Calculated properties

## WMo2ReSe8 [P-6m2], -1% biaxial strain in the (0001) plane
PBE+D3(BJ) results
largest on-site spin moment: 0.000 Bohr magnetons
elastic strain energy: 2.459 meV per atom
mean in-plane stress σ$_∥$ (positive = tensile): -1.895 GPa

## FeScBi$_2$O$_6$ [Cm, No. 8]
revTPSS results
largest on-site spin moment: 3.962 Bohr magnetons

## LiVI$_2$F [C2/m, No. 12], with the lattice vectors of VCuI$_2$F
HSE06 results
largest on-site spin moment: 2.107 Bohr magnetons

## CoLiCs$_2$F$_6$ [R$\bar{3}$m, No. 166], (0001) in-plane biaxial strain of -1%
HSE06 results
remark: doubtful: the run may have ended in a false, metastable or unconverged electronic or spin state
largest on-site spin moment: 3.204 Bohr magnetons